DFT results

## 3C-silicon carbide, Na(C) center, defect charge +3, Na in a relaxed off-site position, scattering by free carriers excluded
HSE06 (partly with r²SCAN force constants) + T-matrix and Boltzmann transport results
remark: the same calculation in r2SCAN missed its lab check on dopants that give free carriers; the defect's scattering is probably a little low; from a small supercell, whose images affect the defect strongly; rough, as an atom is too loosely held to be harmonic
defect density threshold for 10% suppression of κph at room temperature: 5e+17 per cm³
defect density threshold for 50% suppression of κph at room temperature: 2.2e+19 per cm³

## indium gallium zinc oxide (space group R3m), P(O) center, defect in charge state +1, phosphorus relaxed away from the oxygen site surrounded by 3 Ga and 1 Zn, ordered structural model, phonon scattering by carriers ignored, mean over crystal directions
HSE06 (partly with r²SCAN force constants) + T-matrix and Boltzmann transport results
remark: the same calculation in r2SCAN missed its lab check on dopants that give free carriers; the defect's scattering is probably a little low; the real, disordered material conducts heat much less well
defect density threshold for 10% suppression of κph at room temperature: 2.3e+19 per cm³
defect density threshold for 50% suppression of κph at room temperature: 4.4e+20 per cm³